Calculated properties

Q: What does DD-PBE0 on HSE06 geometries give for the Cr_{In} defect in bixbyite indium sesquioxide (charge +2, spin 1/2, on the In site with 6 O at a mean 2.19 Å, about C2 symmetry, nucleus: In with 6 O at 2.12 to 2.32 Å, 3.35 Å from the atom with the most spin, mean of 2 alike)?
A: The CQ(¹¹⁵In) is -95.1 MHz and the atomic spin population (Voronoi partitioning) is 0.004 electrons.

Task: estimate the PBEsol on HSE06 geometries result for the W_{In}-Mg_{Zn} complex in IGZO (No. 10) (Ga and Zn ordered in rows, charge +1, spin 1, on the In site with 6 O at a mean 2.19 Å, about C1 symmetry, nucleus: In with 6 O at 2.15 to 2.23 Å, 3.32 Å from the atom with the most spin) (remark: sensitive to the k-mesh).
Answer: CQ(¹¹⁵In) 143 MHz and atomic spin population (Voronoi partitioning) 0.029 electrons